formula & symmetry & case & method & result \\
\hline
cubic NaTlCu$_{12}$Al$_{16}$Th$_{2}$O$_{48}$ & Fm-3 & (111) surface plane & DFT (r2SCAN) & surface energy γ 1.63 J/m² \\
orthorhombic Ba$_{2}$Bi$_{2}$O$_{5}$ & Pbam & - & hybrid DFT (HSE06) & calculated min. direct gap 1.74 eV; calculated E$_{gap}$ with SO coupling 1.14 eV \\